Calculations on intact adsorbed PH3 on bare, unpassivated (10-10) AlN (coverage 1.08 × 10¹⁴ cm⁻²) with r2SCAN on r2SCAN+rVV10 geometries yield an adsorbate-induced VL shift vs. the surface before adsorption of -0.72 eV.
With r2SCAN+rVV10, we obtain for Y-substituted rutile TiO2 with interstitial hydrogen (8-f.u. supercell, 1 Y_Ti, 1 H_i) (most stable of the configurations tested, unstressed P1 structure, axes as in ideal rutile with a ≤ b) (remark: not checked against measurements) an a of 4.634 angstrom, a b-axis length of 4.754 angstrom, a unit-cell dimension c of 3.027 angstrom, a cell volume per formula unit of 33.30 Å3 and a maximum absolute deviation of the lattice angles α, β, γ from 90° of 3.1 °.
Calculations on an O atom (bonded to 1 In and 2 Ga; 3.27 Å from the defect) at interstitial H (charge -1; as a hydroxyl; nearest metals Zn at 2.3 Å, In at 2.5 Å, In at 2.6 Å, In at 3.0 Å and Ga at 3.5 Å) in low-density amorphous InGaZnO4 (5.53 g/cm³) with r2SCAN (remark: not checked against measurements; a learned potential made the glass; metals trap two of the electrons, and in HSE06 such forms are almost never as stable as charge +1; includes a lasting rearrangement of the glass; without the cell's charged background, about 0.2 eV higher per unit of positive charge; with the core hole its sign may differ) yield a ΔEB(O 1s, initial state) with respect to the pristine-film O average of -0.12 eV and an initial-state contribution to the O 1s binding energy shift, referenced to the same atom with no defect present of -0.18 eV.
Calculations on a Sb atom (bonded to 3 Br) of gaseous antimony tribromide (SbBr3) (molecule in isolation) with RPBE ΔSCF on r2SCAN+rVV10 geometries (remark: its lab check passed, but lacked some of these elements) yield a Sb 3d5/2 core-level shift with respect to Sb bound to 3 H atoms in gaseous SbH3 of 1.52 eV.
Calculations on P-doped SiGe (F-43m, 6.25% of Si sites substituted, 1.5×10²¹ cm⁻³) (ordered alloy, neutral dopants in a periodic supercell, undoped r2SCAN lattice parameters, without SOC) with TASK on r2SCAN geometries (remark: the same calculation in HSE06 missed its lab check; the sampled k-points may miss some valleys) yield an EF − E_VBM of 1.431 eV, a m*_opt (electrons) of 0.396 m0 and a Drude plasma frequency of 2.26 eV.
With PW6B95-D3(BJ)//ωB97X-D3(BJ), we obtain for the gas-phase reaction Hf(CH3O)3Cp + SiH3OH → Hf(OSiH3)(CH3O)2Cp + CH3OH (second reactant: a molecular model of a lone silanol, in its smallest model; surface modeled: silica) (remark: not checked against measurements) an enthalpy change of the reaction at 298 K of -25.2 kJ/mol.
Calculations on an O atom (in a molecule with no bond to the surface; bonded to C; accepting an H bond from O) of intact adsorbed hexafluoroacetylacetone (enol) on amorphous SiO2 with 4.1 Si-CH3 groups/nm² (coverage 0.69 × 10¹⁴ cm⁻²) with r2SCAN ΔSCF on r2SCAN+rVV10 geometries (remark: not checked against measurements; one small patch, and a learned potential made the glass; at best metastable, as a reacted form is lower) yield a core-level O 1s binding-energy shift (relative to O bonded to C in gaseous Hhfac) of -1.49 eV, an initial-state part of the O 1s shift (relative to O bonded to C in gaseous Hhfac) of -0.51 eV and a final-state (screening) part of the O 1s shift (relative to O bonded to C in gaseous Hhfac) of -0.98 eV.
With transition-state theory on rev-vdW-DF2//r2SCAN+rVV10, we obtain for tetrakis(dimethylamido)hafnium adsorbed on a full inhibitor layer of HCOOH (bound by HCOOH → CHO2* + ½ H2; 7.4 per nm²) on clean W(110) (1.48 nm² supercell) (remark: not checked against measurements; with estimated vibrations) a log10 k_des (k_des in s⁻¹) for desorption of the intact molecule at 150 °C of 11.0.
With r2SCAN+rVV10, we obtain for a Cl atom (bonded to B, and to 2 Ru of the surface) of intact adsorbed BCl3 on (2×2)-O/Ru(0001) (0.25 ML, hcp hollow) (coverage 0.99 × 10¹⁴ cm⁻²) (remark: at best metastable, as a reacted form is lower) a length of the Cl–B bond of 1.99 angstrom, a shortest Cl–Ru_surf bond distance of 2.52 angstrom, a longest adsorbate–surface Cl–Ru bond of 2.66 angstrom and a z − z(top heavy atom of the adsorbate-free surface) of 1.1 angstrom.
With r2SCAN, we obtain for the Σ3 (110) twist grain boundary in CsCl-type IrAl a shortest Al–Al interatomic distance of 2.69 angstrom, a minimum Al-Ir distance of 2.53 angstrom and a shortest Ir–Ir interatomic distance of 2.74 angstrom.
Calculations on the F_i-Ge_Ga complex in wurtzite gallium mononitride [P63mc, no. 186] (most stable configuration of each charge state) with r2SCAN (remark: the pair may not be bound; not checked against measurements) yield a relaxation volume in charge state +2 with the Fermi level at the valence band maximum of 12.3 Å3, a defect relaxation volume in charge state +2 at EF = E_CBM of 23.7 Å3, a biaxial strain coefficient of the formation energy ((001) plane, tensile strain positive) in charge state +2, Fermi energy at the valence-band maximum of -159 meV/%, a lowest slope of formation energy vs. tensile strain among defect orientations, uniaxial stress along [100], charge +2, Fermi level at the valence band maximum of -66 meV/% and a maximum strain derivative of the defect formation energy over orientations, uniaxial tension along [100], charge state +2, Fermi level at the VBM of -38 meV/%.
With PBE0-D3(BJ)//ωB97X-D3(BJ), we obtain for the gas-phase ion-pair formation e⁻ + SiH3(SiMe3) → SiH3⁻ + SiMe3⁺ + e⁻ (remark: not checked against measurements) a thermochemical reaction threshold ΔE(0 K) of 8.17 eV.
With r2SCAN+rVV10, we obtain for a substrate-free HfO2 film with a thickness of 5 cation layers, cut parallel to the (111) plane of the polar Pca21 crystal (polar axis c, with 1 × (O²⁻ added on the positive face and O²⁻ taken off on the negative face) per 45 Å² cell) (remark: not checked against measurements) a polar displacement at the film center normalized to the bulk value (along the bulk polar direction) of 180 %, a modulus of the in-plane polar displacement uIP (cations relative to anions, slab centre) of 0.409 angstrom and a cation off-centring towards the positive face, measured relative to the anions at the film centre of 0.317 angstrom.
With r2SCAN, we obtain for a Ga atom (bonded to 4 O; 2.63 Å from the defect) at an O vacancy holding two H (charge +2; as one H on metal and a hydroxyl; the missing O was bonded to 4 Ga; nearest metals Ga at 1.8 Å, Ga at 2.1 Å, Ga at 2.2 Å, Ga at 2.4 Å and Ga at 3.3 Å) in amorphous Ga2O3 (remark: not checked against measurements; a learned potential made the glass; without the cell's charged background, about 0.2 eV higher per unit of positive charge; with the core hole its sign may differ) a ΔEB(Ga 1s, initial state) with respect to the pristine-film Ga average of 0.78 eV and an initial-state contribution to the Ga 1s binding energy shift, referenced to the same atom with no defect present of 0.31 eV.
Calculations on an isolated neutral Se–Rb atom pair (lowest state found, E_int/Vnn, with Vnn the nuclear repulsion energy) with scalar-relativistic r2SCAN (remark: not checked against measurements) yield a screening function χ at an internuclear separation of 0.7 Å of 0.0243, a screening function χ at an internuclear separation of 0.8 Å of 0.0169, a screening function χ at an internuclear separation of 0.9 Å of 0.0123, a screening function χ at an internuclear separation of 1 Å of 0.00909, a screening function χ at an internuclear separation of 1.1 Å of 0.00674 and a screening function χ at an internuclear separation of 1.2 Å of 0.00495.
With CCSD(T)//ωB97X-D3(BJ), we obtain for the gas-phase dissociation AlCpH → AlH + Cp (remark: not checked against measurements) a bond dissociation energy at 0 K of 2.08 eV.